CsCuS6 [P-1]; HSE06; calculated min. direct gap: 2.03 eV; calculated E_gap with SO coupling: 1.85 eV; vs experimental value: band gap 2.2 eV